compound & symmetry & functional & relative energy vs. the R3m polymorph [meV per atom] \\
\hline
hexagonal silicon carbide & P-6m2 & non-SCC DFTB (tight binding) & 1314 \\